Simulation summary

## CH4N5Cl [#9]
DFT-HSE06 results
calculated lowest direct bandgap: 5.08 eV
calculated E_g (with SOC): 4.99 eV

## In2CrTiF8 [P-1]
r2SCAN+U+rVV10 results
Cr quadrupolar coupling constant C_Q (absolute value): 8.47 MHz
highest-frequency Cr NQR line: 4.26 MHz
titanium electric field gradient (V_zz): 3.69 ×10²¹ V/m²
asymmetry parameter of the electric field gradient at Ti: 0.04
Ti quadrupolar coupling constant C_Q (absolute value): 22.0 MHz
highest-frequency Ti NQR line: 4.72 MHz